Simulation summary

Crystal  Space group  System  Theory  Remark  Result
BiHg$_3$Ca$_4$  I4/mmm  -  r2SCAN  -  bulk modulus 40 GPa
La2W2O9  P-1  (120) surface  r2SCAN  -  surface energy 0.7 J/m²
SnCrCuS$_4$(011) surface  Imma  -  r2SCAN  may be polar  surface energy 0.6 J/m²
berthierite (FeSb$_2$S$_4$)  Pnma  -  r2SCAN  without LO-TO splitting  top optical phonon 351 cm⁻¹